First-principles data

compound, symmetry, case, method, theoretical VBM–CBM gap [eV]
InGaPAs, Pm, +1.2% biaxial strain in the (100) plane, PBEsol, 0.32